Simulation summary

Formula	Space group	Case	Theory	Result
Ag3Li3Ga2	P-6m2, hexagonal	neutral point defect v_Ga (site 2 of 2), 24-atom cell	PBE+D3(BJ)	density of states within about 0.4 eV of the Fermi level 0.331 states/eV per atom
NiSb3	Im-3	Fe substituting for Ni, 25% Fe	AM05	density of states within about 0.4 eV of the Fermi level 0.422 states/eV per atom
W2B	I4/mcm, tetragonal	neutral point defect H_i, under -2% of biaxial strain in the (001) plane, 24-atom cell	WC	density of states within about 0.4 eV of the Fermi level 0.523 states/eV per atom
Mo3ReS8	Pmm2	-	LDA	density of states within about 0.4 eV of the Fermi level 0.242 states/eV per atom
RuCoIrNiSi8	P2/m	-	vdW-DF-cx	density of states within about 0.4 eV of the Fermi level 0.356 states/eV per atom
Hf2CSn MAX phase	P63/mmc, hexagonal	point defect Y_Hf, 25% Y	r²SCAN+rVV10	density of states within about 0.4 eV of the Fermi level 0.324 states/eV per atom
Co2Pt3CuAl6	Pmm2	-	r²SCAN	density of states within about 0.4 eV of the Fermi level 0.327 states/eV per atom
LiCoO2	P4/mmm, tetragonal	point defect F_O (next to 2 Co and 4 Li), 12.5% F	optB88-vdW	density of states within about 0.4 eV of the Fermi level 0.740 states/eV per atom; spin polarisation near the Fermi level -57.53 %; net spin moment of the cell 9.081 μB; largest spin moment on one atom 1.962 μB
Ta2Nb3N5	P-6m2	neutral N vacancy (site 1 of 3), 40-atom cell	r²SCAN	density of states within about 0.4 eV of the Fermi level 0.160 states/eV per atom
La2CuO4	Cmce	Li substituting for Cu, 1 in 4	r²SCAN+SOC	density of states within about 0.4 eV of the Fermi level 0.100 states/eV per atom
A15 Nb3Ga	Pm-3n, cubic	point defect Si_Ga, 1 in 8	r²SCAN	density of states within about 0.4 eV of the Fermi level 1.117 states/eV per atom
SnSi4C3Ge2	Cm, monoclinic	neutral point defect Sn_Si (site 3 of 4), 30-atom cell	GFN1-xTB (tight binding)	density of states within about 0.4 eV of the Fermi level 0.157 states/eV per atom
HfZr3Au6In6	I-42m, tetragonal	-	r²SCAN	density of states within about 0.4 eV of the Fermi level 0.590 states/eV per atom; energy of mixing from Zr2Au3In3 and Hf2Au3In3 in the P-4m2 structure 5.888 meV/atom
Zr6MnTe2	P-62m, hexagonal	-	r²SCAN	density of states within about 0.4 eV of the Fermi level 0.675 states/eV per atom; spin polarisation near the Fermi level -11.18 %; largest spin moment on one atom 2.787 μB
Pd3Pt2NiSiGe2	Pm, monoclinic	-	WC	density of states within about 0.4 eV of the Fermi level 0.261 states/eV per atom
C54 TiGe2	Fddd	neutral Ge vacancy, 36-atom cell	r²SCAN	density of states within about 0.4 eV of the Fermi level 0.439 states/eV per atom